DFT results

crystal; theory; energy relative to the starting structure [eV]
Si: silicon with 2 Al and 1 As added, and 1 Si removed, in charge state +2, structure 614f8e; PBEsol; 0.20
HfO2: polar orthorhombic HfO2 with 2 Si added, and 2 Hf and 1 O removed, in charge state +2, structure f61e4d; PBEsol; -0.85
SiO2: α-quartz with 3 C and 1 H added, and 3 Si removed, in charge state +1, structure c9850f; PBEsol; 2.04
InSe: monolayer InSe with 2 O added and 1 Se removed, structure 9734fc; DFT (r2SCAN); -0.88